Computed values

Within r2SCAN, the Li_i-C_O complex in quartz (silica) (space group P3221) (charge -1, atom: O with 1 Si at 1.55 Å and 1 Li at 1.76 Å, 1.8 Å from the defect) is found to have a Bader charge of O (ground state) of -1.57 e and a change in the Bader charge of O (from the perfect crystal) of 0.05 e.
A Si atom (in Cl3Si; bonded to 3 Cl, and to O of the surface) of reacted SiCl4 (split into Cl3Si (on Hf and O) and Cl (on Hf)) on fluorinated monoclinic HfO2(001), with 7.6 bridging F per nm² (coverage 0.95 per nm²) was studied in HSE06 ΔSCF on r²SCAN+rVV10 geometries (remark: not checked against measurements; one of several forms of this termination; the surface is metastable, as it has a lower form; other products may be lower), where its core-level Si 2p3/2 binding-energy shift (relative to Si bonded to 4 Cl in gaseous SiCl4) equals -0.99 eV.
Within r²SCAN+rVV10, interfacial Mn in the Ir(111)/two-layer graphene coincidence supercell (one solute per 0.83 nm² of interface, 13:16 surface-cell match, rotation angle 13.9°, graphene under -0.5% and -0.5% in-plane strain) (remark: not checked against measurements; an idealized interface, with no sites tried inside the graphene) is found to have a segregation energy from a substitutional site in bulk Ir (negative if bound) (most stable site) of -0.36 eV.
Within HSE06 on r²SCAN geometries, an O atom (bonded to 3 In and 1 Zn; 3.70 Å from the defect) at interstitial H (charge -1; as a hydroxyl; nearest metals In at 2.4 Å, In at 2.5 Å, In at 2.6 Å, Zn at 2.6 Å and In at 2.9 Å) in indium zinc oxide (amorphous, 2 In per 1 Zn) (remark: such values missed their lab check; a learned potential made the glass; the structure isn't a minimum in HSE06; it may ionize in a larger cell; metals trap two of the electrons, and in HSE06 such forms are almost never as stable as charge +1; includes a lasting rearrangement of the glass; the sign means little, as η is near 1) is found to have a quadrupole coupling C_Q of ¹⁷O of -2.35 MHz.
La on Ta's site in B-Ta2O5 (space group C2/c) was studied in r2SCAN (remark: this charge state isn't settled), where its Bader charge of the La atom (defect charge +4) equals 2.27 e.
Within optB88-vdW on rev-vdW-DF2 geometries, an ordered monolayer of the carboxylic acid C7HF5O2 (R-COOH → RCOO* + ½ H2, R = pentafluorophenyl) on unmodified iridium (111) (2.62 molecules/nm², 1 per cell) (remark: this kind of calculation missed its lab check; such changes were mostly too negative; noisy by about 0.05 eV) is found to have a change in work function on coating of -0.41 eV.
Within r²SCAN+rVV10, a neutral N atom on Si's site in hydrogen-covered Si(001) (2×1 reconstruction, lateral strain −3.0%) (cell area 2.22 nm²) (remark: includes a rearrangement of the surface) is found to have a change in the cell's outward dipole (with N in the top atomic layer, from the slab with N in the ninth atomic layer) of 0.38 e Å, a change in the cell's outward dipole (with N in the third atomic layer (between the dimer rows), from the slab with N in the ninth atomic layer) of 0.00 e Å, a change in the cell's outward dipole (with N in the third atomic layer (under a dimer row), from the slab with N in the ninth atomic layer) of -0.02 e Å, a change in the cell's outward dipole (with N in the fourth atomic layer (between the dimer rows), from the slab with N in the ninth atomic layer) of -0.01 e Å, a change in the cell's outward dipole (with N in the fourth atomic layer (under a dimer row), from the slab with N in the ninth atomic layer) of 0.06 e Å and a change in the cell's outward dipole (with N in the sixth atomic layer, from the slab with N in the ninth atomic layer) of -0.01 e Å.
Within RPBE on r²SCAN+rVV10 geometries, a ferroelectric Pca2_1 Hf0.5Zr0.5O2(111) film sandwiched between Ru(0001) electrodes under short-circuit conditions (6 cation planes thick, ordered alloy, hcp Ru strained to fit the film, abrupt single-domain model, polarization counted from cubic fluorite, with Sc in place of all the outermost cations and 1/2 O removed for each outermost cation at its top interface, at the bottom electrode) (remark: the same calculation in r2SCAN+rVV10 missed its lab check; includes any change in the interface's bonding) is found to have a change in the electron barrier on polarization switching (pointing away from the electrode minus toward it) of -0.16 eV.
The Ag_Al defect in alpha-alumina (μ_tot(q = +1) = 1 μB, μ_tot(q = 0) = 2 μB) was studied in DD-r²SCAN + one-dimensional multiphonon theory with HSE06 coupling (remark: from an extrapolated curve; other routes probably dominate; depends on where the coupling is taken; such values missed their lab check badly, and real capture can be far faster), where its direct multiphonon capture cross-section at 300 K (hole capture at charge 0) equals 4.1e-22 cm².
a bilayer of GaSe-type GaInS2 (S-Ga-In-S from the bottom) on SnSe2 in AbC BaaB stacking (atomic planes listed from the bottom, A/B/C for anions, layers strained to share one in-plane unit cell) was studied in r²SCAN+rVV10 (remark: not checked against measurements), where its valence band maximum relative to the vacuum above (at 0.24 of the way from Γ to M) equals -6.553 eV, its share of the valence band maximum on layer 1 from the bottom equals 100 %, its share of the valence band maximum on layer 2 from the bottom equals 0.00 %, its conduction band minimum relative to the vacuum above (at M) equals -5.544 eV, its share of the conduction band minimum on layer 1 from the bottom equals 99 % and its share of the conduction band minimum on layer 2 from the bottom equals 1 %.
N diffusing interstitially in hexagonal tungsten carbide (space group P-6m2) (resting configuration: N substituting for C, displaced C atom pushed off its site, minimum-diffusivity direction, near-isotropic) was studied in r²SCAN+rVV10 + harmonic transition-state theory on rescaled r²SCAN geometries and vibrations (remark: not checked against measurements; a lower path may have been missed; most of the impurity would be trapped at vacancies, so a measured diffusivity would be lower), where its log10 of the diffusivity in m²/s (100 °C) equals -38.9, its log10 of the diffusivity in m²/s (400 °C) equals -24.1, its log10 of the diffusivity in m²/s (800 °C) equals -17.2, its activation energy of diffusion (Arrhenius slope at 400 °C) equals 2.47 eV and its log10 of the diffusion prefactor D0 in m²/s (400 °C) equals -5.6.
Within LDA, polar Pca2₁ Hf0.5Zr0.5O2 with cation-site La and anion-site H fractions of 3.12% and 1.56% respectively (stress-free, single Zr16Hf15LaO63H special quasirandom structure, lowest-barrier path found without constraints for polarization reversal in 32 formula units) (remark: not checked against measurements) is found to have a switching barrier of 56.3 meV per formula unit.
Within r²SCAN+rVV10//rev-vdW-DF2, the bond-breaking step that turns adsorbed TiI2 into adsorbed TiI plus iodine adatom on Si/Ti-terminated Ti5Si3(0001) (remark: this method puts whole depositions too far uphill; run without spin, with rev-vdW-DF2's change with spin added; the program warned about an electronic state) is found to have a reaction energy (each species adsorbed separately) of -0.57 eV.
An O atom (bonded to 4 In; 2.98 Å from the defect) at an O vacancy (charge 0; the missing O was bonded to 4 In; nearest metals In at 2.0 Å, In at 2.1 Å, In at 2.3 Å, In at 2.8 Å and In at 3.4 Å) in amorphous In2O3 was studied in r2SCAN (remark: such values missed their lab check; a learned potential made the glass; the structure isn't a minimum in HSE06; it may ionize in a larger cell), where its quadrupole coupling C_Q of ¹⁷O equals -2.47 MHz and its field-gradient asymmetry η equals 0.16.
Within HISS, an O vacancy in amorphous In-Ga-Zn oxide (In:Ga:Zn = 2:1:1) (mean over sites) (remark: a learned potential made the glass; not checked against measurements; some of its traps are shallow in r2SCAN, and may ionise in a larger cell) is found to have a transition level below conduction band (+2/0) of 0.01 eV.
Within r2SCAN, an isolated 1.06 nm thick (110) slab of cubic purple plague (space group Fm-3m) (5-layer slab at 300 K, current in the [001] direction) (remark: not checked against measurements) is found to have a ballistic conductance per width (Fermi level shifted by -0.2 eV) of 9.99 G₀/nm, a ballistic conductance per width (Fermi level shifted by -0.1 eV) of 9.51 G₀/nm, a ballistic conductance per width (Fermi level shifted by +0.1 eV) of 8.28 G₀/nm and a ballistic conductance per width (Fermi level shifted by +0.2 eV) of 7.77 G₀/nm.